ZrAg2In [Fm-3m] by r2SCAN => a 6.758 angstrom
Sc10Ge3Te3 [P31m] by WC => average DOS within approximately ±0.4 eV of the Fermi level 0.821 states/eV per atom
L12 Ni3In, Sb_In, 1 in every 8 substituted by PBEsol+DMFT => maximum dynamically screened moment of a d shell in the paramagnetic state 0.182 μB, maximum short-time (τ = 0) d-shell moment 0.998 μB
V7Rh [I4/mmm], (1 0 0)-oriented surface, 8.4 Å thick by SevenNet-0 (machine-learned potential) => surface energy γ 2.58 J/m2
Sr2PdNi3As4 [P-4m2], Sb_As (site 3 of 3), with 25% antimony by r2SCAN+rVV10 => average DOS within approximately ±0.4 eV of the Fermi level 0.563 states/eV per atom
HfNbTi3C5 [I4mm], V_C (q = 0) (next to 6 Ti), supercell of 50 atoms by r2SCAN-L => average DOS within approximately ±0.4 eV of the Fermi level 0.241 states/eV per atom
LaZnAl [C2/m], Zn_Al (q = 0), supercell of 24 atoms by PBEsol => average DOS within approximately ±0.4 eV of the Fermi level 0.600 states/eV per atom
Y2CS [R-3m], P substituting for C, 1 in 7 by HSE06 => computed widest band gap in the vicinity of the Fermi level 0.400 eV, computed energy separation between the highest filled and lowest empty states 0.000 eV
ordered TiMnCoSn0.5Ge0.5 [P-4m2] by r2SCAN => mean atomic volume 12.8 A^3/atom
Sc2Ni4GaGe3 [P-4m2], Zn_Ga, 1 in every 4 substituted by GAM => average DOS within approximately ±0.4 eV of the Fermi level 0.648 states/eV per atom
MgCdPbHgSe4 [I-4] by PET-OMat-S (machine-learned potential) => polycrystalline shear modulus in the Voigt-Reuss-Hill approximation 8.24 GPa, isotropic Young's modulus in the Voigt–Reuss–Hill (VRH) scheme 23.12 GPa, highest Γ-point phonon frequency of the simulation cell 248.6 cm^-1, VRH Poisson's ratio 0.402, aggregate compressional wave velocity VP 2.995 km s⁻¹, polycrystalline transverse sound velocity 1.212 km s⁻¹
Zr3Au3Cu2 [P-62m] by r2SCAN => average DOS within approximately ±0.4 eV of the Fermi level 0.844 states/eV per atom